According to mTASK, HfTi₄C₅ [I4/mmm, tetragonal] has an average DOS within approximately ±0.4 eV of the Fermi level of 0.115 states/eV per atom. According to LDA, CrSnS2 [P-1] has an average DOS within approximately ±0.4 eV of the Fermi level of 0.493 states/eV per atom and a highest spin magnetic moment among all atomic sites of 2.716 μ_B. According to rev-vdW-DF2, a neutral N interstitial in Hf3TiC2N2 [C2/m] (48-atom cell) has an average DOS within approximately ±0.4 eV of the Fermi level of 0.285 states/eV per atom. At the HSE06 level, a neutral Al vacancy (site 1 of 2) in TaAl2 [Pnma] (24-atom cell) shows an average DOS within approximately ±0.4 eV of the Fermi level of 0.283 states/eV per atom.